Computed values

| crystal | symmetry | case | functional | remark | result |
|---|---|---|---|---|---|
| MgZnSe2 | P-4m2 | Re on Zn's site, an ordered alloy | DD-RSH-CAM | - | minimum Re–Se interatomic distance in charge state +3 2.35 angstrom; Δr(Re) from the lattice site, q = +3 0.01 angstrom; minimum Re–Se interatomic distance in charge state +2 2.38 angstrom; Δr(Re) from the lattice site, q = +2 0.01 angstrom; minimum Re–Se interatomic distance in charge state +1 2.49 angstrom; Δr(Re) from the lattice site, q = +1 0.01 angstrom |
| orthorhombic Sb2Se3 | - | Re_Sb, at the 4c position, 5 × Se at ⟨d⟩ = 2.84 Å | DFT-HSE06 | this charge state isn't settled | minimum Re–Se interatomic distance in charge state +4 2.23 angstrom; Δr(Re) from the lattice site, q = +4 0.76 angstrom; minimum Re–Se interatomic distance in charge state +3 2.23 angstrom; Δr(Re) from the lattice site, q = +3 0.83 angstrom; minimum Re–Se interatomic distance in charge state +1 2.37 angstrom; Δr(Re) from the lattice site, q = +1 0.42 angstrom |